Relaxed structures from a DFT study of an O vacancy near the interface of SiO2 on Si(001) (model 3)

They can include metastable forms and reference structures, such as a clean host or a free molecule. Learned potentials proposed many of the starting structures, and made any amorphous part.

A periodic cell (H6O68Si133, charge +2), relaxed in HSE06:
207
Lattice="10.8886 0 0 0 10.8886 0 0.5359 0.1607 30.0152" pbc="T T T"
O 2.79 8.231 0.167
O 8.263 2.784 0.257
Si 1.647 7.142 0.624
Si 1.327 1.304 0.7
Si 9.189 9.133 0.72
Si 3.909 9.347 0.667
Si 7.221 1.64 0.836
Si 9.363 3.883 0.797
Si 4.398 4.079 0.758
Si 7.459 7.435 0.782
Si 2.795 5.438 1.864
Si 5.569 8.247 1.947
Si 2.821 0.069 2.011
Si 8.289 5.581 2.012
Si 0.081 8.234 2
Si 10.907 2.676 2.075
Si 8.306 10.883 2.06
Si 5.67 2.789 2.18
Si 1.444 4.114 3.305
Si 4.197 6.811 3.264
Si 4.199 1.405 3.391
Si 9.693 6.834 3.405
Si 1.43 9.616 3.367
Si 6.838 9.613 3.392
Si 9.607 1.349 3.469
Si 6.959 4.236 3.455
Si 2.827 8.197 4.638
Si 2.809 2.782 4.699
Si 0.134 5.461 4.74
Si 5.514 5.531 4.746
Si 8.251 8.219 4.693
Si 0.102 0.035 4.793
Si 5.523 0.061 4.778
Si 8.273 2.787 4.763
Si 1.454 1.429 6.094
Si 6.884 1.441 6.104
Si 4.158 4.147 6.075
Si 9.645 4.123 6.107
Si 1.488 6.859 6.054
Si 6.892 6.884 6.087
Si 4.146 9.554 6.066
Si 9.593 9.566 6.093
Si 2.796 0.04 7.422
Si 8.243 0.062 7.444
Si 5.512 2.792 7.436
Si 2.815 5.509 7.443
Si 8.25 5.492 7.423
Si 5.519 8.231 7.442
Si 10.981 8.203 7.405
Si 10.981 2.768 7.47
Si 4.14 1.424 8.764
Si 9.594 1.417 8.82
Si 1.45 4.146 8.799
Si 6.88 4.141 8.792
Si 9.625 6.85 8.764
Si 4.17 6.869 8.813
Si 1.425 9.575 8.781
Si 6.863 9.605 8.796
Si 5.482 0.09 10.128
Si 2.802 2.778 10.142
Si 10.967 5.496 10.14
Si 8.245 8.209 10.09
Si 10.961 10.933 10.148
Si 8.217 2.782 10.174
Si 5.526 5.493 10.156
Si 2.787 8.234 10.155
Si 1.435 1.423 11.492
Si 6.789 1.45 11.518
Si 4.153 4.136 11.516
Si 9.602 4.154 11.507
Si 1.437 6.845 11.507
Si 6.918 6.851 11.473
Si 4.13 9.637 11.498
Si 9.568 9.566 11.464
Si 5.542 8.246 12.742
Si 10.955 2.775 12.833
Si 10.912 8.187 12.812
Si 8.137 10.903 12.767
Si 2.775 0.103 12.896
Si 2.809 5.49 12.879
Si 8.253 5.504 12.887
Si 5.459 2.814 12.952
Si 9.486 1.393 14.046
Si 4.25 6.912 14.121
Si 1.364 9.559 14.124
Si 1.43 4.103 14.235
Si 6.841 9.541 14.184
Si 6.88 4.189 14.279
Si 9.601 6.868 14.266
Si 4.082 1.464 14.351
Si 2.817 8.24 15.379
Si 10.773 10.876 15.369
Si 8.208 2.714 15.549
Si 5.503 10.914 15.534
Si 11.002 5.518 15.601
Si 5.667 5.725 15.601
Si 8.239 8.248 15.602
Si 2.871 2.996 15.755
O 0.785 1.113 16.153
Si 9.902 3.8 16.752
Si 4.084 4.629 16.825
Si 1.802 6.699 16.777
Si 4.038 9.611 16.793
Si 7.066 1.124 16.891
Si 9.326 9.858 16.883
Si 6.928 7.052 17.13
O 2.15 2.74 17.279
O 2.924 5.668 17.346
Si 0.646 2.143 17.385
O 8.202 10.941 17.41
H 3.148 10.497 17.599
H 8.999 4.487 18.016
O 1.255 7.577 18.031
O 4.802 3.984 18.131
O 6.303 1.781 18.168
O 10.062 9.251 18.224
Si 5.359 8.465 18.311
O 11.106 1.294 18.682
Si 8.425 5.948 18.705
O 9.828 6.697 18.745
Si 10.827 7.967 18.841
Si 5.492 2.865 19.037
O 4.593 7.37 19.246
O 5.81 9.671 19.346
O 4.384 2.192 19.982
O 6.558 3.595 19.99
Si 10.726 1.191 20.249
O 8.043 5.601 20.239
O 0.375 8.217 20.369
O 9.123 0.984 20.458
Si 4.651 7.122 20.839
O 11.255 2.569 20.874
Si 5.573 9.925 20.941
O 0.555 10.794 20.948
Si 6.819 4.811 20.998
O 5.608 5.858 21.139
O 3.138 6.839 21.313
Si 10.867 9.354 21.435
O 4.378 10.933 21.383
Si 4.187 1.658 21.493
O 9.248 9.438 21.458
O 6.92 10.626 21.481
O 5.249 8.457 21.561
Si 8.495 10.866 21.577
O 1.718 4.611 21.699
O 2.728 2.109 22.001
Si 1.399 3.046 22.017
Si 2.492 5.837 22.393
O 5.277 2.285 22.516
O 7.121 4.172 22.459
O 0.503 8.987 22.908
O 8.878 0.598 23.012
O 3.742 5.221 23.19
O 0.608 2.904 23.403
Si 6.282 3.155 23.434
O 1.567 6.659 23.436
Si 0.949 7.992 24.08
H 1.03 2.706 24.24
O 7.239 2.17 24.284
Si 8.302 0.97 24.454
O 5.496 4.005 24.571
Si 4.212 4.97 24.693
O 10.575 7.5 24.999
O 1.906 8.782 25.089
O 7.656 10.516 25.103
O 9.532 1.464 25.376
O 2.952 4.252 25.417
O 4.536 6.385 25.39
O 8.634 5.774 25.713
O 6.017 8.547 25.818
Si 9.465 7.142 26.046
O 0.92 2.687 26.097
H 3.199 10.691 26.11
Si 7.3 9.435 26.241
Si 2.522 9.435 26.442
Si 4.931 7.521 26.459
O 8.566 8.388 26.461
Si 10.353 2.123 26.569
Si 2.123 3.639 26.633
O 9.537 3.478 27.028
O 3.625 8.342 26.959
Si 8.919 4.932 27.083
O 3.101 2.72 27.503
O 5.345 4.125 27.513
O 1.501 4.86 27.499
O 10.127 6.206 27.462
O 1.32 9.767 27.505
O 7.008 10.226 27.606
O 10.57 1.015 27.715
O 5.325 1.424 27.744
O 5.651 6.761 27.698
Si 4.591 2.81 28.111
O 7.706 5.071 28.082
Si 6.111 5.337 28.281
Si 0.549 5.662 28.503
Si 11.247 10.636 28.503
Si 6.119 0.274 28.576
O 10.108 9.671 29.145
O 1.357 6.808 29.253
O 5.058 10.223 29.34
O 10.604 4.686 29.446
H 7.72 7.306 29.368
O 7.111 1.055 29.557
O 4.488 3.069 29.697
O 1.159 0.317 29.768
H 2.398 2.453 29.781
O 5.817 5.299 29.859

A periodic cell (H6O69Si133), relaxed in r2SCAN:
208
Lattice="10.8886 0 0 0 10.8886 0 0.5359 0.1607 30.0152" pbc="T T T"
O 2.778 8.172 0.157
O 8.285 2.685 0.25
Si 4.365 4.088 0.639
Si 1.623 7.08 0.611
Si 3.898 9.294 0.631
Si 1.253 1.266 0.722
Si 7.214 1.543 0.778
Si 9.399 3.755 0.837
Si 7.418 7.359 0.775
Si 9.107 9.08 0.752
Si 2.784 5.391 1.854
Si 5.543 8.19 1.949
Si 2.798 0.015 1.976
Si 8.29 5.499 1.974
Si 0.058 8.187 1.976
Si 5.642 2.752 2.062
Si 8.265 10.825 2.103
Si 10.898 2.599 2.181
Si 4.194 1.366 3.337
Si 1.455 4.067 3.329
Si 4.187 6.743 3.269
Si 6.95 4.144 3.406
Si 9.681 6.77 3.385
Si 1.423 9.549 3.354
Si 6.807 9.546 3.417
Si 9.596 1.247 3.526
Si 2.819 8.134 4.644
Si 2.822 2.719 4.701
Si 0.129 5.413 4.745
Si 5.524 5.45 4.73
Si 8.246 8.148 4.699
Si 8.258 2.719 4.768
Si 0.111 10.828 4.824
Si 5.499 10.91 4.774
Si 1.469 1.356 6.101
Si 6.881 1.373 6.12
Si 4.176 4.075 6.085
Si 9.647 4.056 6.109
Si 1.486 6.796 6.075
Si 6.896 6.804 6.091
Si 4.141 9.498 6.072
Si 9.597 9.476 6.12
Si 8.263 5.422 7.438
Si 10.985 8.125 7.447
Si 5.525 8.166 7.446
Si 5.528 2.729 7.466
Si 10.994 2.696 7.475
Si 2.828 5.438 7.457
Si 2.804 10.864 7.451
Si 8.252 10.879 7.462
Si 9.617 1.341 8.84
Si 4.164 1.353 8.795
Si 1.471 4.062 8.817
Si 6.909 4.075 8.822
Si 4.185 6.8 8.833
Si 9.632 6.764 8.805
Si 1.437 9.505 8.811
Si 6.875 9.53 8.819
Si 8.251 8.132 10.13
Si 2.835 2.707 10.181
Si 8.253 2.712 10.203
Si 5.56 5.435 10.186
Si 10.989 5.404 10.168
Si 2.804 8.165 10.185
Si 5.51 10.911 10.166
Si 10.98 10.856 10.19
Si 1.479 1.334 11.53
Si 4.209 4.068 11.549
Si 1.464 6.752 11.528
Si 6.926 6.795 11.545
Si 9.586 9.475 11.504
Si 4.153 9.567 11.535
Si 6.84 1.378 11.557
Si 9.64 4.068 11.559
Si 10.922 8.066 12.842
Si 5.543 8.202 12.829
Si 8.176 10.823 12.821
Si 11.021 2.688 12.877
Si 2.87 5.431 12.904
Si 8.285 5.434 12.934
Si 5.527 2.754 12.999
Si 2.813 10.905 12.961
Si 9.559 1.292 14.083
Si 1.392 9.414 14.14
Si 1.526 4.036 14.243
Si 4.243 6.871 14.218
Si 9.627 6.772 14.346
Si 6.85 9.506 14.27
Si 4.165 1.391 14.395
Si 6.932 4.14 14.359
Si 10.847 10.73 15.4
Si 8.341 2.656 15.549
Si 2.776 8.156 15.534
Si 11.065 5.371 15.608
Si 5.728 5.741 15.667
Si 8.228 8.177 15.657
Si 5.544 10.884 15.692
Si 3.011 2.956 15.774
O 1.031 0.867 16.103
Si 10.075 3.625 16.801
Si 7.228 1.131 16.944
Si 4.181 4.612 16.884
Si 1.753 6.545 16.907
Si 3.963 9.613 16.904
Si 9.368 9.74 16.925
Si 0.787 1.985 17.251
O 2.302 2.584 17.266
Si 6.875 7.114 17.268
O 2.977 5.591 17.444
O 8.31 10.889 17.456
H 3.054 10.545 17.629
O 6.71 1.974 18.244
O 4.973 3.989 18.163
H 9.675 4 18.17
O 1.037 7.193 18.219
O 9.953 8.978 18.258
Si 5.34 8.518 18.396
O 11.159 1.18 18.558
Si 6.271 3.386 18.902
O 7.516 4.434 18.918
O 9.521 6.415 18.961
Si 10.578 7.655 18.97
Si 7.944 6.001 19.141
O 5.953 9.798 19.252
O 4.732 7.494 19.539
Si 10.88 1.199 20.146
O 5.807 3.105 20.409
O 9.29 1.139 20.509
O 11.002 8.09 20.47
O 0.629 2.568 20.69
O 7.676 6.298 20.731
Si 5.616 10.375 20.735
O 4.632 0.766 20.77
O 0.663 10.738 20.759
O 3.218 2.929 21.032
Si 4.522 7.641 21.145
Si 4.682 2.314 21.25
O 1.551 4.933 21.412
Si 10.899 9.402 21.412
O 7.001 10.859 21.388
O 2.997 7.235 21.491
O 4.88 9.175 21.55
Si 8.56 0.219 21.64
Si 1.742 3.314 21.582
O 9.318 9.677 21.667
O 5.476 6.654 21.99
Si 6.972 6.082 22.181
Si 2.294 6.042 22.327
O 6.947 4.524 22.645
O 5.178 2.486 22.786
O 0.757 9.135 22.81
O 8.716 0.941 23.069
O 1.479 2.798 23.087
O 3.441 5.216 23.12
O 1.311 6.66 23.445
O 7.677 6.934 23.367
Si 6.171 3.469 23.613
H 1.932 3.212 23.829
Si 0.632 8.025 23.974
O 9.985 7.705 24.269
Si 8.058 1.18 24.517
O 7.178 2.538 24.465
O 5.303 4.332 24.675
Si 3.885 5.092 24.658
Si 8.545 7.183 24.71
O 7.151 10.773 24.928
O 2.709 4.183 25.32
O 4.009 6.548 25.336
O 1.32 8.57 25.313
O 9.284 1.401 25.548
O 8.679 5.779 25.524
O 7.918 8.332 25.676
O 5.402 8.802 25.73
Si 6.849 9.525 25.928
H 2.79 10.559 25.855
O 0.723 2.664 26.171
Si 4.508 7.632 26.432
Si 2.11 9.404 26.45
Si 2.002 3.54 26.623
Si 10.123 2.208 26.661
O 9.321 3.581 27
Si 8.935 5.161 27
O 3.216 8.371 27.075
O 3.089 2.588 27.341
O 5.262 4.122 27.428
O 6.898 10.15 27.431
O 5.369 6.804 27.539
O 1.602 4.756 27.601
O 1.067 9.938 27.57
O 5.345 1.415 27.743
O 10.153 6.004 27.692
O 7.573 5.336 27.846
O 10.324 1.169 27.896
Si 4.539 2.788 28.02
Si 5.989 5.417 28.109
Si 6.12 0.199 28.497
Si 0.544 5.504 28.562
Si 10.992 10.743 28.589
O 9.882 9.718 29.19
O 1.339 6.706 29.296
O 5.062 10.161 29.304
H 7.666 7.283 29.356
O 7.179 0.897 29.492
O 4.384 3.081 29.608
O 10.872 4.426 29.618
H 2.308 2.365 29.74
O 5.726 5.332 29.714
O 0.923 0.31 29.903

A periodic cell (H12O137Si266, charge +2), relaxed in HSE06:
415
Lattice="10.8886 10.8886 0 -10.8886 10.8886 0 0.5359 0.1607 30.0152" pbc="T T T"
O -8.071 8.217 0.155
O 2.834 8.174 0.177
O -2.587 13.616 0.227
O -2.557 2.727 0.284
Si 1.688 7.071 0.621
Si -6.923 9.314 0.635
Si 1.663 18.027 0.61
Si -1.68 9.072 0.736
Si 3.932 9.304 0.667
Si 1.34 12.136 0.701
Si -9.555 12.167 0.72
Si -6.494 14.913 0.694
Si 4.456 15.021 0.711
Si -1.716 20.021 0.745
Si -3.396 7.369 0.784
Si -3.612 12.434 0.769
Si 7.246 12.51 0.84
Si -1.508 14.732 0.777
Si -3.421 18.293 0.795
Si -1.427 3.78 0.862
Si 2.827 5.377 1.875
Si -5.277 8.211 1.943
Si 2.84 16.337 1.85
Si -2.538 5.521 2.003
Si 0.125 8.186 1.992
Si 5.584 8.208 1.968
Si -8.026 10.921 1.986
Si 2.848 10.916 2.012
Si -2.581 16.428 2.005
Si 0.094 19.115 1.988
Si -2.532 10.837 2.067
Si 8.302 10.859 2.103
Si -5.184 13.613 2.092
Si 0.066 13.555 2.059
Si 5.693 13.685 2.149
Si 0.06 2.589 2.183
Si 1.488 4.069 3.339
Si -6.65 6.792 3.267
Si 4.228 6.751 3.27
Si 1.494 14.988 3.284
Si -3.883 4.197 3.449
Si -1.151 6.792 3.4
Si -9.418 9.583 3.356
Si -4.011 9.58 3.389
Si 1.466 9.568 3.364
Si 6.85 9.574 3.417
Si -6.645 12.261 3.361
Si 4.236 12.277 3.363
Si -3.913 15.057 3.416
Si -1.167 17.689 3.389
Si -1.225 12.209 3.452
Si 9.631 12.16 3.534
Si -8.023 8.169 4.643
Si 2.864 8.154 4.644
Si -5.327 5.499 4.739
Si -2.592 8.183 4.688
Si -8.023 13.627 4.709
Si -2.574 13.636 4.741
Si 2.849 13.645 4.686
Si 0.177 16.322 4.725
Si -5.331 16.365 4.739
Si -2.604 19.067 4.7
Si -2.586 2.749 4.785
Si 0.173 5.429 4.755
Si -10.74 10.856 4.825
Si -5.325 10.924 4.767
Si 0.149 10.889 4.785
Si 5.543 10.933 4.784
Si -1.204 4.09 6.117
Si 1.529 6.824 6.067
Si -3.952 6.852 6.082
Si -6.696 9.528 6.06
Si -1.249 9.535 6.087
Si 4.178 9.523 6.068
Si -9.386 12.276 6.099
Si -3.953 12.294 6.095
Si 1.502 12.283 6.084
Si 6.915 12.294 6.122
Si -6.679 14.994 6.085
Si -1.197 14.974 6.087
Si 4.204 15.002 6.066
Si -3.958 17.723 6.086
Si 1.528 17.708 6.053
Si -1.255 20.394 6.116
Si -2.595 5.465 7.43
Si -5.321 8.201 7.438
Si 0.138 8.179 7.415
Si 5.559 8.198 7.443
Si -8.04 10.893 7.429
Si -2.594 10.918 7.443
Si 2.836 10.901 7.434
Si -5.312 13.645 7.44
Si 5.548 13.654 7.449
Si -2.584 16.337 7.418
Si 2.862 16.359 7.443
Si 0.136 19.035 7.424
Si 0.141 2.735 7.475
Si 2.865 5.476 7.453
Si 8.285 10.911 7.456
Si 0.14 13.618 7.462
Si 1.501 4.114 8.804
Si -1.219 6.825 8.769
Si 4.215 6.84 8.826
Si -3.971 9.571 8.793
Si 1.465 9.551 8.796
Si 6.903 9.568 8.808
Si -6.683 12.275 8.76
Si -1.239 12.267 8.823
Si 4.184 12.283 8.779
Si 9.643 12.271 8.822
Si -3.943 14.994 8.797
Si 1.502 14.986 8.797
Si 6.924 15.004 8.798
Si -1.219 17.68 8.78
Si 4.221 17.722 8.806
Si 1.478 20.418 8.776
Si 2.873 2.746 10.134
Si 0.13 5.475 10.143
Si -2.593 8.184 10.107
Si 8.287 8.162 10.097
Si -5.346 10.941 10.131
Si 0.132 21.779 10.139
Si 5.594 5.465 10.158
Si 2.83 8.213 10.173
Si 0.116 10.9 10.181
Si 5.534 10.96 10.15
Si -2.608 13.632 10.184
Si 2.85 13.632 10.171
Si 8.269 13.647 10.176
Si 0.134 16.323 10.15
Si 5.578 16.361 10.169
Si 2.842 19.081 10.153
Si 9.626 9.518 11.446
Si 1.516 1.373 11.464
Si -1.234 4.132 11.502
Si 4.229 4.104 11.505
Si -3.92 6.832 11.491
Si 1.477 6.824 11.523
Si 6.959 6.826 11.505
Si -1.278 9.53 11.504
Si -6.699 9.594 11.491
Si 4.17 9.626 11.515
Si -4.03 12.295 11.522
Si 1.481 12.278 11.527
Si 6.857 12.32 11.54
Si -1.226 14.992 11.533
Si 4.218 14.994 11.532
Si 1.504 17.673 11.496
Si 0.159 2.741 12.776
Si -5.3 8.224 12.771
Si 5.58 8.247 12.772
Si -2.715 10.863 12.817
Si 8.23 10.872 12.761
Si 0.084 19.014 12.778
Si -2.58 5.485 12.895
Si 2.887 5.467 12.855
Si 0.056 8.145 12.865
Si -8.042 10.945 12.889
Si 2.821 10.965 12.944
Si 0.115 13.617 12.892
Si -5.36 13.657 12.945
Si 2.877 16.347 12.903
Si -2.578 16.354 12.9
Si 5.538 13.702 12.989
Si 9.616 12.247 13.998
Si 4.253 6.928 14.136
Si -1.365 12.232 14.109
Si 1.443 20.362 14.074
Si 1.517 4.069 14.165
Si -4.03 9.516 14.247
Si 1.395 9.529 14.17
Si 6.903 9.554 14.19
Si 4.322 17.761 14.155
Si -1.259 6.817 14.324
Si -6.717 12.295 14.346
Si -3.964 15.041 14.28
Si 1.503 14.964 14.268
Si 6.971 15.077 14.324
Si -1.219 17.726 14.261
Si 4.15 12.351 14.372
Si 10.897 10.811 15.313
Si 2.881 19.094 15.399
Si 0.182 5.39 15.546
Si 2.808 8.211 15.473
Si -0.084 10.821 15.454
Si 8.402 13.588 15.474
Si 5.712 5.732 15.552
Si 8.309 8.236 15.58
Si 5.598 10.952 15.569
Si -2.653 13.573 15.59
Si 0.184 16.395 15.621
Si 2.974 2.967 15.678
Si -5.12 5.761 15.668
Si -2.672 8.195 15.665
Si -5.361 10.876 15.652
Si 2.967 13.888 15.801
O 1.049 0.888 16.126
O 0.846 11.978 16.159
Si -0.943 14.685 16.746
Si -0.778 3.641 16.771
Si 4.124 4.642 16.753
Si 1.749 6.597 16.803
Si 4.107 9.627 16.772
Si 9.434 9.839 16.835
Si 7.262 12.068 16.826
Si 1.887 17.556 16.812
Si -6.901 9.598 16.896
Si -1.571 9.776 16.946
Si 4.208 15.52 16.876
Si -3.778 12.008 16.997
Si 6.99 7.027 17.078
O 2.334 2.627 17.207
Si 0.829 2.009 17.274
O 2.953 5.629 17.337
Si -3.998 7.13 17.314
O 2.206 13.622 17.299
O 8.337 10.943 17.356
Si 0.697 13.039 17.364
O 3.024 16.543 17.392
O -2.642 10.919 17.483
H -7.852 10.521 17.57
H 3.257 10.498 17.638
O -5.982 14.879 18.008
H -1.832 15.378 18.032
H -1.241 4.034 18.112
O 1.015 7.258 18.089
O 6.688 12.887 18.105
O 1.365 18.443 18.076
Si 5.465 8.478 18.233
O 4.955 14.902 18.183
O -0.712 20.139 18.181
O -0.983 8.992 18.264
O -4.453 12.734 18.301
Si -5.574 8.504 18.457
O 0.4 1.232 18.631
O 0.227 12.227 18.661
Si -2.395 16.87 18.669
O -0.978 17.593 18.671
Si 0.02 18.857 18.831
O -3.4 4.393 18.936
O -1.341 6.392 18.887
Si -0.31 7.651 18.903
Si 6.246 14.231 18.874
Si -5.331 13.871 19.047
Si -2.896 5.939 19.152
O 4.634 7.478 19.22
O 6.055 9.688 19.189
O -5.119 9.785 19.405
O -6.123 7.394 19.545
O -6.487 13.281 19.986
O -4.364 14.739 19.993
Si -0.021 1.203 20.186
Si -0.021 12.069 20.245
O -2.781 16.648 20.223
O 5.782 13.783 20.34
O 0.178 8.03 20.396
O 9.264 11.918 20.425
O 0.382 19.116 20.375
O -1.615 11.981 20.561
Si 5.694 10.156 20.708
O 0.647 10.677 20.739
O 0.483 2.592 20.797
O -3.015 6.15 20.776
Si 4.667 7.362 20.831
O 4.661 11.401 20.829
O -10.218 10.808 20.929
O 0.621 13.375 20.909
Si -5.283 10.147 20.983
Si -4.042 15.942 21.003
O 3.248 13.591 21.111
O 5.721 6.187 21.207
Si -6.211 7.362 21.164
O 3.187 6.995 21.332
Si 4.728 12.977 21.254
O 5.125 8.809 21.433
Si 0.014 9.313 21.357
O 7.031 10.716 21.391
O -3.891 10.816 21.439
O -6.461 11.17 21.402
Si 0.051 20.285 21.433
O 1.757 4.733 21.486
O -1.585 9.539 21.533
O 9.331 9.537 21.519
Si -6.661 12.768 21.507
O 3.134 17.949 21.536
Si -2.312 10.976 21.635
Si 8.59 10.975 21.566
O 1.648 15.677 21.595
O -5.673 8.775 21.742
Si 1.824 14.051 21.736
Si 1.436 3.203 21.94
O -5.304 6.232 21.858
O -8.112 13.178 22.053
Si -3.771 5.846 22.182
Si 2.487 5.915 22.305
Si 2.428 16.814 22.434
O -5.544 13.394 22.492
O -3.722 15.292 22.451
O -3.75 4.293 22.677
O 0.728 9.053 22.773
O 5.3 13.189 22.757
O 0.578 19.908 22.901
O 8.845 11.647 23.005
O 3.686 5.213 23.118
O -2.011 11.567 23.099
O 1.633 13.531 23.247
O 3.578 16.007 23.218
O 0.628 3.219 23.326
O 1.511 6.633 23.359
O -3.173 6.767 23.382
Si -4.557 14.268 23.418
O 1.493 17.55 23.535
Si 6.306 14.133 23.607
Si 0.72 7.918 23.921
H 2.131 13.943 23.956
H 0.959 2.852 24.147
Si 0.937 18.938 24.119
O -0.79 7.485 24.226
O -3.574 13.307 24.254
Si 8.309 11.914 24.492
Si -2.72 11.961 24.477
O 7.267 13.147 24.459
Si 4.153 5.044 24.637
O -5.364 15.089 24.551
Si -2.262 7.072 24.69
O 5.441 14.995 24.68
Si 4.082 15.848 24.726
O -3.663 10.734 24.968
O -0.355 18.508 25.027
O 7.654 10.528 25.065
O 1.888 19.748 25.115
O 4.413 6.499 25.278
O 1.405 8.477 25.263
O 2.973 4.251 25.401
O 9.58 12.31 25.399
O 2.852 15.023 25.397
O 4.267 17.289 25.41
O -1.528 12.281 25.522
O -2.178 5.708 25.567
O -2.838 8.296 25.604
H 2.815 10.54 25.679
O -2.239 16.688 25.674
O 5.95 8.598 25.817
O -5.359 8.728 25.756
Si -3.917 9.46 25.941
O 0.925 2.694 26.077
Si -1.457 18.073 26.051
Si 7.253 9.47 26.214
O 0.81 13.545 26.165
Si 2.257 9.348 26.328
H -7.683 10.646 26.301
Si 4.815 7.582 26.397
Si -6.193 7.536 26.479
O 8.489 8.393 26.47
Si -8.464 9.432 26.538
Si -0.553 2.194 26.584
Si 2.185 3.569 26.619
Si -0.64 12.995 26.639
Si 2.031 14.474 26.657
O 3.505 8.417 26.849
O -1.39 3.523 26.975
Si -1.836 5.087 27.016
O -1.444 14.385 27.047
O -7.517 8.23 27.116
Si -2.015 15.856 27.061
O -3.884 10.086 27.448
O -7.695 13.44 27.358
O 1.275 9.842 27.531
O 3.058 13.617 27.533
O -5.536 14.969 27.457
O 5.322 15.026 27.493
O 1.462 15.759 27.473
O -0.795 17.121 27.467
O 1.174 20.683 27.52
O 1.705 4.714 27.636
O 5.49 6.749 27.625
O -5.3 6.783 27.602
O 6.986 10.281 27.57
O -0.623 5.96 27.668
O -5.434 12.266 27.725
O -0.347 1.113 27.778
O -0.409 11.932 27.825
O 5.284 12.327 27.789
O -3.174 5.194 27.912
Si -6.249 13.621 28.042
O -3.25 16.063 28.021
Si 4.561 13.731 28.114
Si -4.861 16.239 28.209
Si 6.142 16.262 28.18
Si 0.288 10.636 28.544
Si -4.668 11.051 28.491
Si 0.526 16.558 28.491
Si 0.272 21.59 28.536
Si 0.64 5.485 28.572
Si 6.108 11.176 28.584
O -0.83 9.637 29.164
O 10.017 9.737 29.177
O 1.433 6.694 29.292
O -5.748 10.16 29.303
O 1.35 17.685 29.256
H -3.137 7.271 29.368
O 5.088 10.191 29.35
O -0.294 15.569 29.431
H -3.179 18.181 29.382
O -3.626 11.776 29.481
O 0.048 4.449 29.647
O 7.119 11.931 29.568
O -6.404 13.908 29.625
H 2.436 13.219 29.735
O 4.46 14.012 29.698
H 2.385 2.434 29.793
O -9.769 11.193 29.809
O 1.077 11.159 29.846
O -5.139 16.18 29.792
O 5.868 16.208 29.778
